Compound, Symmetry, Theory, Bulk modulus B_0 [GPa]
Al4GaSb5, #119, DFT (PBEsol), 53